HSE06 gives a Si atom (bonded to 4 N at 1.68 to 1.82 Å; 3.1 Å from the defect's centre; 6.9 Å into the amorphous Si3N4 from the interface) at an N vacancy (charge -1; 4.6 Å into the amorphous Si3N4 from the interface) in a stack of SiO2 on Si3N4 (remark: one small model of the interface) a q_Si (IAO, ground state) of 1.50 e.

a collision-limit estimate on CCSD(T)//PBE0-D3(BJ) gives the gas-phase reaction ZrCl3(hfac) → ZrCl3 + hfac (hfac: hexafluoroacetylacetonato) (remark: not checked against measurements) a log10 of the upper limit to the high-pressure-limit rate constant (s⁻¹) at 200 °C of -33.8, a log10 of the upper limit to the high-pressure-limit rate constant (s⁻¹) at 300 °C of -24.3 and a log10 of the upper limit to the high-pressure-limit rate constant (s⁻¹) at 400 °C of -17.6.

r²SCAN on HSE06 geometries predicts that interstitial O in monoclinic ZrO2 (P21/c) (charge -1, spin 1/2, about C1 symmetry, nucleus: Zr with 8 O at 2.07 to 2.36 Å, 2.21 Å from the atom with the most spin) (remark: this charge is never the stable one; the isotropic part is numerically unsure by about 3 MHz; the isotropic part lacks core polarization; in a test radical the isotropic part was over 25% off the all-electron value) has a ⁹¹Zr Fermi contact term A_iso of 11.0 MHz.

HSE06 + Boltzmann transport with a constant mean free path predicts that ZrNiGa (P-62m, #189) (r2SCAN structure) (remark: the same calculation in r2SCAN missed its lab check; so anisotropic that a polycrystal's value can lie far from the mean; numerically unsure, as it hardly conducts in one direction) has an ordinary low-field Hall coefficient RH for B ∥ a at 295 K (negative for electrons) of -0.611 ×10⁻¹⁰ m³/C, a low-field ordinary Hall coefficient RH at 295 K for B ∥ c of 49.3 ×10⁻¹⁰ m³/C and an orientation-averaged normal Hall coefficient at 295 K (low field, negative for n-type conduction) of 16.0 ×10⁻¹⁰ m³/C.

HSE06 on r²SCAN geometries predicts that an O atom (bonded to 3 In and 1 Zn; 3.98 Å from the defect) at an O vacancy holding two H (charge 0; as two H on metals; the missing O was bonded to 2 In and 1 Ga; nearest metals Ga at 1.7 Å, In at 2.0 Å, In at 2.4 Å, Ga at 3.3 Å and Zn at 3.8 Å) in InGaZnO4 in a low-density amorphous state at 4.75 g/cm³ (remark: such values missed their lab check; a learned potential made the glass) has a NQCC C_Q for ¹⁷O of 0.83 MHz.

RPBE predicts that Ni at the Σ5 (001) twist grain boundary in fcc Rh (one solute atom per 0.72 nm²) (remark: only its sign in r2SCAN was checked against measurements) has a Rice-Wang change in work of separation per solute atom, solute at its most stable site on either fracture surface (negative if embrittling) of -0.05 eV.

r2SCAN predicts that Si substituting for Mo at the coincidence interface of tetragonal MoSi2(110) with N-terminated wurtzite AlN(000-1) (one antisite atom per 0.71 nm², matched at 4:9 surface cells, rotated by 0.1°, AlN strained by -2.8% and -3.1%) (remark: not checked against measurements; an idealized interface, with no sites tried inside the AlN) has a min E_seg vs. substitutional solute in bulk MoSi2 (E_seg < 0: segregation favored) of -5.03 eV.

r²SCAN with spin–orbit coupling gives Cu3Au-type PtCu3 (r2SCAN structure) a ⟨vF⟩ of 7.60 ×10⁵ m/s.

ωB97M-V/C-PCM//B3LYP-D4 with no outer waters and a literature proton hydration energy gives the aqueous equilibrium [VOCl(OH)(H2O)3]⁺ + Cl⁻ + H⁺ ⇌ [VOCl2(H2O)3]⁺ + H2O (remark: not checked against measurements, and ωB97M-V/SMD's mean absolute error on binding constants is 8.1 log units) a decimal logarithm of the equilibrium constant K at 25 °C of -8.6.

rev-vdW-DF2 with HSE06 band edges gives the B_{O} defect in ordered Hf0.5Zr0.5O2 (Cmmm, #65) (on the 4j site with 2 Hf + 1 Zr neighbours at a mean 2.10 Å, with the pure elements as reservoirs) (remark: an unsure finite-size correction; not checked against measurements) a formation energy for EF in the middle of the band gap of 4.71 eV and a defect charge state q (EF at midgap) of 5 e.

r²SCAN+rVV10 predicts that rutile TiO2 with 1 Ge for Ti in 8 formula units ((001) film at +2% biaxial strain, space group P-1) (remark: not checked against measurements) has an effective number of nearest neighbors around Ge of 5.9, a greatest distance of any Ge atom from its ideal site of 0.00 Å and a greatest distance of any O atom from its ideal site of 0.06 Å.

r²SCAN+rVV10 predicts that Ca-doped SrTiO3 perovskite (4 Ca replacing Sr per 8 f.u.) (one quasi-random cell, (001) film clamped to the lattice of LaNiO3, space group Pm, pseudocubic axes a ≤ b) (remark: not checked against measurements; the perovskite cell's tilts and polarity may come from its cation order; for one orientation of the dopants; the cell is polar, so this may be a frozen ferroelectric's response; omits the quantum motion that keeps real SrTiO3 non-polar; includes local shifts around the defects) has an ionic dipole moment per unit volume from formal charges of 19.9 μC cm⁻².